First-principles data

We ran HSE on Y5Ru4Ga (space group P4/mmm) and found that its computed VBM–CBM gap is 0.00 eV.
Measurements on bulk HfO2 (monoclinic, P21/c) find a band gap of 5.7 eV. When a (001)-oriented surface of rutile hafnium oxide (space group No. 136) (d_slab = 9.6 Å) is calculated with LDA, the computed VBM–CBM gap is 3.87 eV.
We ran r²SCAN on the (100) surface of AgZnPO4 (space group I-4) (7.7 Å film) and found that its computed VBM–CBM gap is 2.58 eV.
We ran WC on La8Co3Pd (space group No. 166) and found that its computed VBM–CBM gap is 0.00 eV.
We ran SCAN on cubic lithium sulfide and found that its computed VBM–CBM gap is 3.89 eV.
When SnGeSe2 (space group No. 14) is calculated with r²SCAN, the computed VBM–CBM gap is 1.07 eV.
We ran HSEsol+SOC on a film, in (10-10) orientation, of Rh2In2Sn (around 8 Å in thickness, indices relative to the ordered structure's axes, outermost In exchanged for Pb) and found that its computed VBM–CBM gap is 0.00 eV.
We ran HISS on Pt8In (space group No. 139) and found that its computed VBM–CBM gap is 0.00 eV.
We ran HSE on AgCo4MnTe2Se6 (space group R3m) and found that its computed VBM–CBM gap is 0.00 eV.
When a (010)-oriented surface of ScHf5C6 (space group No. 12) (d_slab = 9.8 Å) is calculated with HSE, the computed VBM–CBM gap is 0.00 eV.
When a film, in (001) orientation, of Sr2PdIn2 (around 11 Å in thickness, indices relative to the ordered structure's axes, outermost In exchanged for Al) is calculated with HSE, the computed VBM–CBM gap is 0.00 eV.
When a (010)-oriented surface of RuSbAs (space group No. 14) (d_slab = 6.4 Å) is calculated with LDA (remark: doubtful: the gap is so narrow that the bands may be crossed or inverted), the computed VBM–CBM gap is 0.11 eV.
When Ga2AlP2Sb (space group Imm2) is calculated with LDA, the computed VBM–CBM gap is 0.66 eV.
When a sheet of BiSb3S2Te4 (space group Pm) (2 layers) is calculated with TASK, the computed VBM–CBM gap is 0.96 eV.
We ran HSE on a (100)-oriented surface of Ca4Sb2N (space group No. 139) (d_slab = 11.8 Å) and found that its computed VBM–CBM gap is 0.00 eV.
When a (110)-oriented surface of MgVO3 (space group No. 63) (d_slab = 4.7 Å) is calculated with N12-SX, the computed VBM–CBM gap is 3.44 eV.
We ran GGA-PBEsol on a (11-20)-oriented surface of Sc2CS (space group No. 194) (d_slab = 3.4 Å) and found that its computed VBM–CBM gap is 1.28 eV.
We ran r²SCAN on a (001)-oriented surface of NiCu (space group No. 12) (d_slab = 8.5 Å) and found that its computed VBM–CBM gap is 0.00 eV.
We ran HISS on the (10-10) surface of Ti2Co3Si (space group P63/mmc) (4.1 Å film) and found that its computed VBM–CBM gap is 0.00 eV.
We ran TM on Ga3SeS2 (space group Cm) and found that its computed VBM–CBM gap is 1.57 eV.
We ran HSE06+D3(BJ) on a two-dimensional structure of scandium monochloride (ScCl) (space group No. 166) (number of layers: 1) and found that its computed VBM–CBM gap is 0.00 eV.
We ran r²SCAN on Ta2WO6 (space group No. 12) and found that its computed VBM–CBM gap is 0.00 eV.
When a (110)-oriented surface of CaLaInGa (space group No. 216) (d_slab = 10.7 Å) is calculated with HSE, the computed VBM–CBM gap is 0.00 eV.
We ran GGA-PBEsol on the (101) surface of Mn3Si4 (space group I4/mmm) (8.5 Å film) and found that its computed VBM–CBM gap is 0.00 eV.
When InSn3Se4 (space group No. 123) is calculated with r²SCAN+SOC, the computed VBM–CBM gap is 0.00 eV.
We ran GGA-PBEsol on a (110)-oriented surface of Ag3Al7 (space group No. 12) (d_slab = 5.8 Å) and found that its computed VBM–CBM gap is 0.00 eV.
When the (100) surface of TiNiGe2 (space group P4/nmm) (7.4 Å film) is calculated with r²SCAN, the computed VBM–CBM gap is 0.00 eV.
We ran HSE12s on Sr4PbTe5 (space group No. 139) and found that its computed VBM–CBM gap is 1.82 eV.
We ran HSE on Sc3Zn2Ga (space group No. 164) and found that its computed VBM–CBM gap is 0.00 eV.
When a (0001)-oriented surface of Ag4Cu (space group No. 166) (d_slab = 11.4 Å) is calculated with HSE12s, the computed VBM–CBM gap is 0.00 eV.
We ran N12 on a (110)-oriented surface of IrRhNi2Al4 (space group No. 123) (d_slab = 8.3 Å) and found that its computed VBM–CBM gap is 0.00 eV.
When ScBiSe (space group P4/nmm) is calculated with HSE, the computed VBM–CBM gap is 0.00 eV.